Calculated properties

Task: estimate the rev-vdW-DF2 result for the band of the O-H stretch of weakly hydrogen-bonded OH bonded to Si (3 modes per cell) at the reacting site after the step O-H* + HfCl4 → O-HfCl3* + HCl on a-SiO2 (4.1 OH/nm²) (1.5 nm² supercell) (remark: not checked against measurements; one small patch, and a learned potential made the glass; the product may have lower forms).
Answer: infrared intensity (per cell, field normal to the surface) 230 km/mol

Q: What does PBEsol give for the band of the umbrella of SiH3 bonded to Ge (one mode per cell) at the reacting site after the step SiH4(g) → SiH3* + H* (at the two atoms of one dimer (bare Si and bare Ge)) on Si (001) (2×1 phase, H-capped elsewhere) (2.4 nm² supercell) (remark: not checked against measurements; the product may have lower forms; rough, from few k-points)?
A: The infrared intensity (per cell, summed over both in-plane directions) is 140 km/mol.